DFT results

Within HSE, Bi4Sb2S9 (space group C2/c, monoclinic) is found to have a calculated Eg^dir of 2.24 eV. Within r²SCAN, the (133) surface of Sr2Pd4Zn5 (space group Fmmm) is found to have a WF of 3.42 eV. Ba2SeO5 (space group I4mm, tetragonal) was studied in HSE, where its calculated Eg^dir equals 3.86 eV. Within r²SCAN, a (310) slab of Hf3Be2B4 (space group C2/m, monoclinic) is found to have a surface energy γ of 2.82 J/m^2.